| compound | case | theory | remark | reactive adsorption energy from the gas (negative if exothermic) [eV] |
|---|---|---|---|---|
| ZrCl4 adsorbed on fluorinated wurtzite ZnO(0001), with 5.6 bridging F per nm² | coverage 0.92 per nm², reacted: split into ZrFCl3 (with F from the surface, on F and Zn) and Cl (on Zn), 1 Zr-Cl bond opened | HSE06-D3//r2SCAN+rVV10 | not checked against measurements; the slab has an unscreened polarization field; other products may be lower | -3.19 |
| SiMe3Cl adsorbed on bare amorphous HfO2 | coverage 0.84 per nm², reacted: split into SiC3H9 (on O) and Cl (on Hf), 1 Si-Cl bond opened | rev-vdW-DF2//r2SCAN+rVV10 | not checked against measurements; one small patch, and a learned potential made the glass; other products may be lower | -2.58 |
| Si2Cl6 adsorbed on fluorinated rutile TiO2(110), with 5.2 terminal F and 5.2 bridging F per nm² | coverage 0.87 per nm², reacted: split into 2 × SiFCl3 (with F from the surface, unbound), 1 Si-Si bond opened | HSE06-D3//r2SCAN+rVV10 | not checked against measurements; electrons probably enter the slab's conduction band, so it's sensitive to the cell and method; depends on the slab's thickness; the surface is metastable, as it has a lower form; other products may be lower | -2.45 |
| OH on β-Si₃N₄(0001) (6.0 Cl/nm², 6.0 NH/nm²) | coverage 0.67 per nm², reacted: its O on 1 Si, Cl came loose from the slab, and in the surface 1 Si-Cl bond opened | r2SCAN+rVV10 | not checked against measurements; other products may be lower | -1.49 |
| H₂ + bare TiN(111) (Ti-terminated) system | coverage 1.08 per nm², reacted: split into 2 × H (on Ti), 1 H-H bond opened | r2SCAN+rVV10 | this method missed its lab check; the slab's magnetism is unchecked; the slab's magnetism is probably much exaggerated; other products may be lower | -2.75 |
| O2 adsorbed on bare tetragonal W2N(001), of the β-Mo2N type | coverage 0.68 per nm², reacted: split into 2 × O (on W), 1 O-O bond opened | RPBE | the same calculation in r2SCAN+rVV10 missed its lab check; the surface is metastable, as it has a lower form; other products may be lower | -6.95 |
| hexafluorobutadiene adsorbed on Si(100)-(2×1), with one F on each dimer atom | coverage 0.85 per nm², reacted: split into C4F5 (on Si) and F (on Si), 1 C-F bond opened | ωB97M-V//r2SCAN+rVV10 | not checked against measurements; other products may be lower | -3.08 |
| GaMe3 adsorbed on α-cristobalite SiO2(101) with 4.9 OCH3 per nm² | coverage 0.61 per nm², reacted: split into GaC2H6 (on O) and C2H6 (with CH3 from the surface, unbound), 1 Ga-C bond opened | ωB97M-V//r2SCAN+rVV10 | not checked against measurements; other products may be lower | -2.35 |
| MeOH adsorbed on GaN(0001), with three Cl for every four top Ga atoms | coverage 0.95 per nm², reacted: its O on 1 Ga, Cl came loose from the slab, and in the surface 6 Ga-Cl bonds opened and 2 Ga-Cl bonds formed | HSE06-D3//r2SCAN+rVV10 | not checked against measurements; the slab has an unscreened polarization field; other products may be lower | -0.75 |
| WF₆ on bare (112̄0)-oriented 4H-SiC | coverage 0.93 per nm², reacted: split into WF4 (on C and Si) and 2 × F (on Si), 2 W-F bonds opened | HSE06-D3//r2SCAN+rVV10 | the same calculation in r2SCAN+rVV10 missed its lab check; other products may be lower | -5.00 |
| Al(111) with adsorbed W(CO)₆ and no other surface species or termination layer | coverage 0.91 per nm², reacted: split into WC6O5 (on Al) and O (on Al), 1 C-O bond opened | r2SCAN+rVV10 | this method missed its lab check; other products may be lower | -3.04 |
| NH₂ on P-dimer-terminated InP(100)-(2×2) with an H coverage of one per dimer | coverage 0.72 per nm², reacted: NH3 (with H from the surface, unbound) | rev-vdW-DF2//r2SCAN+rVV10 | not checked against measurements; other products may be lower | -2.10 |
| Re(0001) with adsorbed PH₃ and no other surface species or termination layer | coverage 0.95 per nm², reacted: split into PH (on Re) and 2 × H (on Re), 2 P-H bonds opened | r2SCAN+rVV10 | this method missed its lab check; other products may be lower | -3.81 |
| acetylacetone (enol) adsorbed on bare α-Al2O3(1-102) | coverage 0.82 per nm², reacted: split into C5H7O2 (on Al) and H (on O), 1 O-H bond opened | RPBE-D3//r2SCAN+rVV10 | other products may be lower | -2.54 |
| trisilylamine adsorbed on bare Pd(111) | coverage 0.95 per nm², reacted: split into Si3NH6 (on Pd) and 3 × H (on Pd), 3 Si-H bonds opened | r2SCAN+rVV10 | this method missed its lab check | -6.27 |
| SiH3(NMe2) adsorbed on zinc-blende ZnS(110), with one H2S for each top Zn, a third of them split into SH and H | coverage 0.82 per nm², reacted: SiC2H10N (with H from the surface, unbound) | RPBE-D3//r2SCAN+rVV10 | not checked against measurements; the surface is metastable, as it has a lower form; other products may be lower | -0.74 |